Simulation summary

Formula  Case  Theory  Remark  Core-level Hf 4f7/2 binding-energy shift (relative to the substrate's own line) [eV]
bare (-111) surface of monoclinic HfO2  surface Hf atom (bonded to H and 6 O; 0.9 Å below the adsorbate-free surface's top heavy atom; one of 2 alike) beside intact adsorbed SiH4, at a coverage of 0.76/nm²  PBEsol ΔSCF on r2SCAN+rVV10 geometries  its lab check passed, but had no case like this; at best metastable, as a reacted form is lower; less sure for a transition metal in a compound  -0.11